Calculated properties

crystal; space group; functional; n(Ni 3d) per atom summed over filled states; occupied Ni 3d band center relative to the Fermi level [eV]; n(Ga 4s) per atom summed over filled states; occupied Ga 4s band center relative to the Fermi level [eV]; n(Ga 4p) per atom summed over filled states; occupied Ga 4p band center relative to the Fermi level [eV]
Ni5GaTe2; I4/mmm; r2SCAN+rVV10; 8.9; -2.05; 1.3; -7.73; 2.6; -4.27